Calculated properties

Pb2Sn2S3Se (P4mm, tetragonal) was studied in r2SCAN meta-GGA, where its ΔH_f equals -0.5 eV/atom.
LaY3Ru4Pb4Si4 (Cm) was studied in PET-OMat-S (machine-learned potential), where its ΔH_f equals -0.6 eV/atom.
Within SevenNet-0 (machine-learned potential), Ba2Ag3PdZn4 (C222) (remark: doubtful: it relaxed to a cell whose proportions differ from the given one's by over 8%) is found to have a ΔH_f of -0.3 eV/atom.
Within r2SCAN meta-GGA, TiTa4Mn5 (P4/mmm, tetragonal) is found to have a ΔH_f of -0.1 eV/atom.
TaSn (P2_13, cubic) was studied in HSE06 hybrid DFT (remark: doubtful: it includes the strain energy of another functional's geometry), where its ΔH_f equals 0.0 eV/atom.
Within HSE06 hybrid DFT, CuNb2O6 (P-1, triclinic) (remark: not the ground state) is found to have a ΔH_f of -2.3 eV/atom.
Within MACE-MPA-0+D3(BJ) (machine-learned potential), RuIn3 (P4_2/mnm, tetragonal) is found to have a ΔH_f of -0.1 eV/atom.
Co5NiCu4 (P3m1, trigonal) was studied in DFT (PBEsol), where its ΔH_f equals 0.1 eV/atom.
Ti10Ga6C (P-31m, trigonal) was studied in SevenNet-l3i5 (machine-learned potential), where its ΔH_f equals -0.5 eV/atom.
Au3InBiSb (Amm2, orthorhombic) was studied in rSCAN (remark: doubtful: it includes the strain energy of another functional's geometry), where its ΔH_f equals -0.1 eV/atom.
Within rev-vdW-DF2, Al3B4N6As (R3m, rhombohedral) (remark: doubtful: it includes the strain energy of another functional's geometry) is found to have a ΔH_f of -0.8 eV/atom.
Within DFT (PBEsol), Mg5Ga4Al4 (I4/m, tetragonal) is found to have a ΔH_f of -0.1 eV/atom.